Computed values

crystal; symmetry; method; remark; formation energy per atom [eV/atom]; lab value
Ta3VCr8; P-4m2; GGA-PBEsol; -; -0.07; -
InB5P4As2; P3m1; MS0; -; -0.29; -
Cd2MgS3; P63mc; GGA-PBEsol; -; -0.90; -
Lu4S4TeSe; C2/m; LDA; doubtful: it includes the strain energy of another functional's geometry; -1.91; -
TiBrCl2; P1; r²SCAN+D3(BJ); -; -1.85; -
orthorhombic-I ZrO2; Pbca; GGA-PBEsol; -; -3.51; ZrO2 (phase not stated): formation enthalpy = -1090 kJ/mol (298 K)
ZrTiSi; P4/nmm; PET-OMat-S (machine-learned potential); -; -0.77; -
Ba2Rh2Ga; R-3m; HSE; -; -0.58; -
Pb2Si3C4Ge; I-4m2; HSE; -; 0.75; -
SnHfO3; P21/m; GGA-PBEsol; -; -2.71; -
YAu5; F-43m; MS1; -; -0.55; -
Sr2SnTe3Se; Ama2; r²SCAN+rVV10; -; -1.31; -